Calculated properties

Calculations on a (010)-oriented MgZn3SeTe3 surface [Cm, monoclinic] (8.5 Å slab) with HISS yield an electron affinity χ of 3.10 eV. With HSE06, we obtain for a (101)-oriented LaAuO surface [P4/nmm, tetragonal] (14.1 Å slab) an electron affinity χ of 3.40 eV. Calculations on the (001) surface of Ca3Ag2F8 [P2/m] (9.6 Å film) with r²SCAN+D3(BJ)-ATM yield an electron affinity χ of 3.42 eV. With r2SCAN, we obtain for a (010)-oriented Mg2Pb2Se3Te surface [P1, triclinic] (10.4 Å slab) (remark: doubtful: the cell's symmetry or starting geometry may have kept it from a lower structure) an electron affinity χ of 3.63 eV. With HSE06, we obtain for the (001) surface of ScIrO4 [P21/c] (10.5 Å film) (remark: doubtful) an electron affinity χ of 5.93 eV. Calculations on N_O in a sheet of MoTlOCl4 (site fraction 1/4) with HSE06 yield an electron affinity χ of 5.73 eV. With vdW-DF-cx, we obtain for the (110) surface of InCu3O2 [Cmce] (6.9 Å film) an electron affinity χ of 4.16 eV. With PBEsol, we obtain for a (001)-oriented KTlCl4 surface [I41/a, tetragonal] (11.3 Å slab) an electron affinity χ of 5.16 eV. Calculations on a (110)-oriented LaInOSe2 surface [Aem2, orthorhombic] (7.9 Å slab) with HISS yield an electron affinity χ of 3.59 eV. Calculations on a (100)-oriented ordered Cd0.2Hg0.8Te surface [Imm2, orthorhombic] (9.2 Å slab) with HISS (remark: doubtful: the cells may differ in a second way, such as a distortion that only some of them made, so their differences needn't come from the stated change) yield an electron affinity χ of 3.99 eV. With PBEsol, we obtain for the (0001) surface of trigonal Na3InCl6 [P-31c] (6.2 Å film) an electron affinity χ of 2.83 eV. Calculations on a (110)-oriented BaSrAgBi surface [F-43m, cubic] (8.6 Å slab) with HSEsol yield an electron affinity χ of 2.87 eV. With LDA, we obtain for the (110) surface of Li2CaI4 [C2/m] (17.3 Å film) an electron affinity χ of 3.00 eV. Calculations on the (11-20) surface of ScCuOS [R-3m] (9.0 Å film) with PBEsol yield an electron affinity χ of 3.73 eV. With HSE06, we obtain for a (010)-oriented SrLaAuSTe2 surface [Cmcm, orthorhombic] (7.2 Å slab) an electron affinity χ of 2.88 eV. Calculations on a (001)-cut slab of BiAlO3 (thickness ≈ 10 Å, indices referred to the ordered cell, La substituted for the outermost Bi) with PBEsol yield an electron affinity χ of 2.47 eV.